With GGA-PBE, we obtain for alpha-PbO2-type SnO$_2$ (Pbcn, #60) an E$_f$ of -1.62 eV per atom. Experimentally, SnO2 (tetragonal, P42/mnm) has a formation enthalpy of -580.7 kJ/mol (298 K).